{"compound": "orthorhombic Ir2 Ni1 Rh1", "space_group": "Pmm2, no. 25", "method": "DFT (r2SCAN)", "plasma energy ħω_p [eV]": 5.35, "square root of the mean-square Fermi velocity [×10⁵ m/s]": 3.91, "ρ0 × λ [×10⁻¹⁶ Ω m²]": 7.60, "ωp,min [eV]": 4.47, "largest intraband plasma frequency [eV]": 5.84, "resistivity × MFP along the best axis [×10⁻¹⁶ Ω m²]": 6.76}
{"compound": "trigonal Li1 Te2 Ti1", "space_group": "P3̄m1, no. 164", "method": "DFT (r2SCAN)", "plasma energy ħω_p [eV]": 1.22, "square root of the mean-square Fermi velocity [×10⁵ m/s]": 2.26, "ρ0 × λ [×10⁻¹⁶ Ω m²]": 78.2, "ωp,min [eV]": 0.66, "largest intraband plasma frequency [eV]": 1.42, "resistivity × MFP along the best axis [×10⁻¹⁶ Ω m²]": 58.2}
{"compound": "cubic Nb1 Pd3 Se4", "space_group": "P4̄3m, no. 215", "method": "r²SCAN+rVV10", "plasma energy ħω_p [eV]": 2.61, "square root of the mean-square Fermi velocity [×10⁵ m/s]": 2.24, "ρ0 × λ [×10⁻¹⁶ Ω m²]": 18.2}
{"compound": "tetragonal Al3 La2 Mg1 Pd4", "space_group": "P4̄m2, no. 115", "method": "DFT (r2SCAN)", "plasma energy ħω_p [eV]": 4.23, "square root of the mean-square Fermi velocity [×10⁵ m/s]": 4.48, "ρ0 × λ [×10⁻¹⁶ Ω m²]": 13.1, "ωp,min [eV]": 3.02, "largest intraband plasma frequency [eV]": 4.72, "resistivity × MFP along the best axis [×10⁻¹⁶ Ω m²]": 10.2}
{"compound": "tetragonal Ag3 Ca2 Ga4 Mg1", "space_group": "P4̄m2, no. 115", "method": "DFT (r2SCAN)", "plasma energy ħω_p [eV]": 6.15, "square root of the mean-square Fermi velocity [×10⁵ m/s]": 8.20, "ρ0 × λ [×10⁻¹⁶ Ω m²]": 11.0, "ωp,min [eV]": 5.31, "largest intraband plasma frequency [eV]": 6.53, "resistivity × MFP along the best axis [×10⁻¹⁶ Ω m²]": 9.55}
{"compound": "YScTi2Ge2", "space_group": "P4mm", "method": "DFT (r2SCAN)", "plasma energy ħω_p [eV]": 2.29, "square root of the mean-square Fermi velocity [×10⁵ m/s]": 3.61, "ρ0 × λ [×10⁻¹⁶ Ω m²]": 34.4, "ωp,min [eV]": 0.19, "largest intraband plasma frequency [eV]": 2.80, "resistivity × MFP along the best axis [×10⁻¹⁶ Ω m²]": 23.0}
{"compound": "Ti2IrZn", "space_group": "Cmcm", "method": "DFT (r2SCAN)", "plasma energy ħω_p [eV]": 2.62, "square root of the mean-square Fermi velocity [×10⁵ m/s]": 2.16, "ρ0 × λ [×10⁻¹⁶ Ω m²]": 17.6, "ωp,min [eV]": 2.20, "largest intraband plasma frequency [eV]": 3.18, "resistivity × MFP along the best axis [×10⁻¹⁶ Ω m²]": 13.2}
{"compound": "tetragonal Nb1 Rh3 Ti2", "space_group": "P4/mmm, no. 123", "method": "DFT (r2SCAN)", "plasma energy ħω_p [eV]": 4.36, "square root of the mean-square Fermi velocity [×10⁵ m/s]": 3.18, "ρ0 × λ [×10⁻¹⁶ Ω m²]": 9.66, "ωp,min [eV]": 3.24, "largest intraband plasma frequency [eV]": 4.83, "resistivity × MFP along the best axis [×10⁻¹⁶ Ω m²]": 8.38}
{"compound": "Sr3RuC4", "space_group": "C2/m", "method": "DFT (r2SCAN)", "plasma energy ħω_p [eV]": 1.00, "square root of the mean-square Fermi velocity [×10⁵ m/s]": 2.36, "ρ0 × λ [×10⁻¹⁶ Ω m²]": 128, "ωp,min [eV]": 0.72, "largest intraband plasma frequency [eV]": 1.28, "resistivity × MFP along the best axis [×10⁻¹⁶ Ω m²]": 93.5}
{"compound": "RhCu2Zn3", "space_group": "Cmmm", "method": "DFT (r2SCAN)", "plasma energy ħω_p [eV]": 5.74, "square root of the mean-square Fermi velocity [×10⁵ m/s]": 7.01, "ρ0 × λ [×10⁻¹⁶ Ω m²]": 11.8, "ωp,min [eV]": 5.26, "largest intraband plasma frequency [eV]": 6.44, "resistivity × MFP along the best axis [×10⁻¹⁶ Ω m²]": 9.75}
{"compound": "tetragonal Ca1 Cu2 Sb2", "space_group": "I4/mmm, no. 139", "method": "DFT (r2SCAN)", "plasma energy ħω_p [eV]": 4.19, "square root of the mean-square Fermi velocity [×10⁵ m/s]": 5.80, "ρ0 × λ [×10⁻¹⁶ Ω m²]": 17.5, "ωp,min [eV]": 4.02, "largest intraband plasma frequency [eV]": 4.51, "resistivity × MFP along the best axis [×10⁻¹⁶ Ω m²]": 14.2}
{"compound": "TaRhCu2", "space_group": "I-4m2", "method": "DFT (r2SCAN)", "plasma energy ħω_p [eV]": 2.55, "square root of the mean-square Fermi velocity [×10⁵ m/s]": 2.44, "ρ0 × λ [×10⁻¹⁶ Ω m²]": 25.6, "ωp,min [eV]": 1.53, "largest intraband plasma frequency [eV]": 2.93, "resistivity × MFP along the best axis [×10⁻¹⁶ Ω m²]": 21.8}
{"compound": "tetragonal Cr1 Pt9 Zn2", "space_group": "P4/mmm, no. 123", "method": "DFT (r2SCAN)", "plasma energy ħω_p [eV]": 3.84, "square root of the mean-square Fermi velocity [×10⁵ m/s]": 3.15, "ρ0 × λ [×10⁻¹⁶ Ω m²]": 11.5, "ωp,min [eV]": 3.52, "largest intraband plasma frequency [eV]": 3.98, "resistivity × MFP along the best axis [×10⁻¹⁶ Ω m²]": 10.7}
{"compound": "monoclinic Al11 Mg17 Rh1", "space_group": "Cm, no. 8", "method": "DFT (r2SCAN)", "plasma energy ħω_p [eV]": 3.45, "square root of the mean-square Fermi velocity [×10⁵ m/s]": 5.10, "ρ0 × λ [×10⁻¹⁶ Ω m²]": 22.7, "ωp,min [eV]": 3.35, "largest intraband plasma frequency [eV]": 3.59, "resistivity × MFP along the best axis [×10⁻¹⁶ Ω m²]": 21.0}
{"compound": "Sm4Pd10In21", "space_group": "C2/m", "method": "DFT (r2SCAN)", "plasma energy ħω_p [eV]": 3.43, "square root of the mean-square Fermi velocity [×10⁵ m/s]": 5.51, "ρ0 × λ [×10⁻¹⁶ Ω m²]": 24.8, "ωp,min [eV]": 1.95, "largest intraband plasma frequency [eV]": 5.10, "resistivity × MFP along the best axis [×10⁻¹⁶ Ω m²]": 11.8}
{"compound": "tetragonal Ge2 Nb2 Sc1", "space_group": "P4/mbm, no. 127", "method": "DFT (r2SCAN)", "plasma energy ħω_p [eV]": 3.15, "square root of the mean-square Fermi velocity [×10⁵ m/s]": 4.22, "ρ0 × λ [×10⁻¹⁶ Ω m²]": 21.3, "ωp,min [eV]": 1.67, "largest intraband plasma frequency [eV]": 4.92, "resistivity × MFP along the best axis [×10⁻¹⁶ Ω m²]": 8.79}
{"compound": "tetragonal Co1 Mn1 P2 Zr1", "space_group": "I4̄m2, no. 119", "method": "DFT (r2SCAN)", "plasma energy ħω_p [eV]": 3.79, "square root of the mean-square Fermi velocity [×10⁵ m/s]": 3.82, "ρ0 × λ [×10⁻¹⁶ Ω m²]": 13.8, "ωp,min [eV]": 3.43, "largest intraband plasma frequency [eV]": 4.42, "resistivity × MFP along the best axis [×10⁻¹⁶ Ω m²]": 10.9}
{"compound": "hexagonal Ag6 Al4 Ca1", "space_group": "P6̄m2, no. 187", "method": "DFT (r2SCAN)", "plasma energy ħω_p [eV]": 5.65, "square root of the mean-square Fermi velocity [×10⁵ m/s]": 8.21, "ρ0 × λ [×10⁻¹⁶ Ω m²]": 13.6, "ωp,min [eV]": 5.18, "largest intraband plasma frequency [eV]": 6.49, "resistivity × MFP along the best axis [×10⁻¹⁶ Ω m²]": 10.8}
{"compound": "triclinic Al12 Ni7", "space_group": "P1̄, no. 2", "method": "DFT (r2SCAN)", "plasma energy ħω_p [eV]": 3.93, "square root of the mean-square Fermi velocity [×10⁵ m/s]": 5.51, "ρ0 × λ [×10⁻¹⁶ Ω m²]": 19.6, "ωp,min [eV]": 3.41, "largest intraband plasma frequency [eV]": 4.42, "resistivity × MFP along the best axis [×10⁻¹⁶ Ω m²]": 16.3}
{"compound": "tetragonal Co15 Fe1 Ni4", "space_group": "P4/mmm, no. 123", "method": "DFT (r2SCAN)", "plasma energy ħω_p [eV]": 6.51, "square root of the mean-square Fermi velocity [×10⁵ m/s]": 4.57, "ρ0 × λ [×10⁻¹⁶ Ω m²]": 7.86, "ωp,min [eV]": 6.37, "largest intraband plasma frequency [eV]": 6.59, "resistivity × MFP along the best axis [×10⁻¹⁶ Ω m²]": 7.24}
{"compound": "YIr2Ge2", "space_group": "I4/mmm", "method": "DFT (r2SCAN)", "plasma energy ħω_p [eV]": 4.34, "square root of the mean-square Fermi velocity [×10⁵ m/s]": 6.01, "ρ0 × λ [×10⁻¹⁶ Ω m²]": 17.9, "ωp,min [eV]": 3.58, "largest intraband plasma frequency [eV]": 5.54, "resistivity × MFP along the best axis [×10⁻¹⁶ Ω m²]": 12.0}
{"compound": "monoclinic Au3 Ba6 Sb1", "space_group": "P2₁/m, no. 11", "method": "DFT (r2SCAN)", "plasma energy ħω_p [eV]": 1.29, "square root of the mean-square Fermi velocity [×10⁵ m/s]": 2.16, "ρ0 × λ [×10⁻¹⁶ Ω m²]": 68.7, "ωp,min [eV]": 1.15, "largest intraband plasma frequency [eV]": 1.48, "resistivity × MFP along the best axis [×10⁻¹⁶ Ω m²]": 53.7}
{"compound": "triclinic Au9 Bi2 In1", "space_group": "P1̄, no. 2", "method": "DFT (r2SCAN)", "plasma energy ħω_p [eV]": 4.60, "square root of the mean-square Fermi velocity [×10⁵ m/s]": 7.23, "ρ0 × λ [×10⁻¹⁶ Ω m²]": 18.0, "ωp,min [eV]": 4.28, "largest intraband plasma frequency [eV]": 4.92, "resistivity × MFP along the best axis [×10⁻¹⁶ Ω m²]": 16.0}
{"compound": "cubic Co2 U1", "space_group": "Fd3̄m, no. 227", "method": "DFT (r2SCAN)", "plasma energy ħω_p [eV]": 3.07, "square root of the mean-square Fermi velocity [×10⁵ m/s]": 2.39, "ρ0 × λ [×10⁻¹⁶ Ω m²]": 14.3, "degree of spin polarization of the current [%]": -44}
{"compound": "tetragonal B2 Ge4 Ni9", "space_group": "I4̄2m, no. 121", "method": "DFT (r2SCAN)", "plasma energy ħω_p [eV]": 2.91, "square root of the mean-square Fermi velocity [×10⁵ m/s]": 3.02, "ρ0 × λ [×10⁻¹⁶ Ω m²]": 19.0, "ωp,min [eV]": 2.15, "largest intraband plasma frequency [eV]": 4.01, "resistivity × MFP along the best axis [×10⁻¹⁶ Ω m²]": 10.7}
{"compound": "orthorhombic Ag1 Ga3 Y2", "space_group": "Fmmm, no. 69", "method": "DFT (r2SCAN)", "plasma energy ħω_p [eV]": 3.84, "square root of the mean-square Fermi velocity [×10⁵ m/s]": 5.05, "ρ0 × λ [×10⁻¹⁶ Ω m²]": 18.0, "ωp,min [eV]": 3.60, "largest intraband plasma frequency [eV]": 4.19, "resistivity × MFP along the best axis [×10⁻¹⁶ Ω m²]": 14.7}
{"compound": "rhombohedral Ni1 Pd3 Se6", "space_group": "R3, no. 146", "method": "DFT (r2SCAN)", "plasma energy ħω_p [eV]": 2.57, "square root of the mean-square Fermi velocity [×10⁵ m/s]": 3.29, "ρ0 × λ [×10⁻¹⁶ Ω m²]": 26.2, "ωp,min [eV]": 2.52, "largest intraband plasma frequency [eV]": 2.59, "resistivity × MFP along the best axis [×10⁻¹⁶ Ω m²]": 25.3}
{"compound": "TaIr3", "space_group": "P63/mmc", "method": "DFT (r2SCAN)", "plasma energy ħω_p [eV]": 5.01, "square root of the mean-square Fermi velocity [×10⁵ m/s]": 6.65, "ρ0 × λ [×10⁻¹⁶ Ω m²]": 13.4, "ωp,min [eV]": 4.60, "largest intraband plasma frequency [eV]": 5.76, "resistivity × MFP along the best axis [×10⁻¹⁶ Ω m²]": 10.2}
{"compound": "trigonal Pd1 S1 Se1", "space_group": "P3m1, no. 156", "method": "r²SCAN+rVV10", "plasma energy ħω_p [eV]": 3.58, "square root of the mean-square Fermi velocity [×10⁵ m/s]": 5.08, "ρ0 × λ [×10⁻¹⁶ Ω m²]": 20.4, "ωp,min [eV]": 3.42, "largest intraband plasma frequency [eV]": 3.66, "resistivity × MFP along the best axis [×10⁻¹⁶ Ω m²]": 20.1}
{"compound": "hexagonal Ge1 Ni6 Sn1", "space_group": "P6̄m2, no. 187", "method": "DFT (r2SCAN)", "plasma energy ħω_p [eV]": 4.09, "square root of the mean-square Fermi velocity [×10⁵ m/s]": 3.81, "ρ0 × λ [×10⁻¹⁶ Ω m²]": 12.2, "ωp,min [eV]": 3.28, "largest intraband plasma frequency [eV]": 5.35, "resistivity × MFP along the best axis [×10⁻¹⁶ Ω m²]": 6.89}
{"compound": "monoclinic La2 Ru1 Zn6", "space_group": "C2/m, no. 12", "method": "DFT (r2SCAN)", "plasma energy ħω_p [eV]": 2.94, "square root of the mean-square Fermi velocity [×10⁵ m/s]": 4.21, "ρ0 × λ [×10⁻¹⁶ Ω m²]": 26.4, "ωp,min [eV]": 2.70, "largest intraband plasma frequency [eV]": 3.29, "resistivity × MFP along the best axis [×10⁻¹⁶ Ω m²]": 22.7}
{"compound": "Sc6Cu2Al", "space_group": "Immm", "method": "DFT (r2SCAN)", "plasma energy ħω_p [eV]": 1.49, "square root of the mean-square Fermi velocity [×10⁵ m/s]": 1.51, "ρ0 × λ [×10⁻¹⁶ Ω m²]": 37.7, "ωp,min [eV]": 1.34, "largest intraband plasma frequency [eV]": 1.73, "resistivity × MFP along the best axis [×10⁻¹⁶ Ω m²]": 29.3}